| formula | symmetry | system | functional | result |
|---|---|---|---|---|
| cubic Au1 Co1 Ge1 Mn1 | F-43m, No. 216 | in the MnRhCoGe lattice | r2SCAN meta-GGA | mean distance to the nearest neighbour 2.552 Å; mean distance from the Au site to its 8 nearest neighbours 2.552 Å |
| triclinic C16H12N8Se2 | P-1, No. 2 | at 1.5 GPa | HSE06+D3 | theoretical band gap 2.79 eV |